First-principles data

We ran rVV10 on Bi4SSeTe4 in Cm and found that its electron effective mass m* is 0.12 m_e. When O4SbYb in I41/amd, #141 is calculated with DFT (r2SCAN), the bulk modulus B_0 is 148 GPa.